Computed values

* monoclinic ZrO2 (P21/c), Hf on Zr's site next to Nb on Zr's site, charge +1: DFT (r2SCAN) Bader effective charge of an individual O atom at a distance of 0.9 Å from the defect center -1.34 e, Bader effective charge of an individual O atom at a distance of 2.1 Å from the defect center -1.23 e, Bader effective charge of an individual O atom at a distance of 2.2 Å from the defect center -1.30 e, Bader effective charge of an individual O atom at a distance of 2.4 Å from the defect center -1.26 e, Bader effective charge of an individual O atom at a distance of 2.7 Å from the defect center -1.30 e, average partial charge from Bader analysis of 3 oxygen atoms 2.9 Å away from the defect center -1.34 e